Simulation summary

Within vdW-DF-cx, CaO2 (Pna2_1) (-2% (001) biaxial strain) is found to have a calculated bandgap of 3.47 eV.
MgCd2Zn4O7 (Cm) (+1% biaxial strain in the (001) plane) was studied in DFT-PBEsol, where its softest optical mode frequency at q = 0 (negative if unstable) equals 45.48 cm⁻¹.